Compound; Case; Functional; Remark; max. O depth relative to the highest host atom (positive below, negative above) [Å]; Projectile–N distance of closest approach [Å]; Projectile–Ti distance of closest approach [Å]
adsorbate-free TiN(100); one impact of a neutral 5 eV O atom, incident along the normal, aimed at a point 0.1 Å from the highest Ti atom, on a line that passes 0.10 Å from Ti 0.2 Å below the top and 0.10 Å from N 2.2 Å below the top, slab at 0 K; r2SCAN molecular dynamics; one trajectory, not a mean; -1.18; 2.46; 1.20